Simulation summary

At the r2SCAN+U level, MnCO3 (manganese carbonate) (P2/c) (600 K) shows a lattice thermal conductivity of 2.2 W/(m K), an isotopically pure lattice thermal conductivity of 2.2 W/(m K), a lattice thermal conductivity in 100 nm grains of 2.0 W/(m K), a lattice thermal diffusivity of 0.68 mm²/s, an isochoric heat capacity of 3.21 MJ/(m³ K) and a heat capacity weighted anharmonic linewidth percent of frequency of 7.4. According to r2SCAN+U+rVV10, triclinic Cl$_4$LiV (P-1) (at 300 K) has a lattice thermal conductivity of 3.2 W/(m K), an isotopically pure lattice thermal conductivity of 3.2 W/(m K), a lattice thermal conductivity in 100 nm grains of 2.7 W/(m K), a lattice thermal diffusivity of 1.8 mm²/s, an isochoric heat capacity of 1.81 MJ/(m³ K) and a heat capacity weighted anharmonic linewidth percent of frequency of 4.6.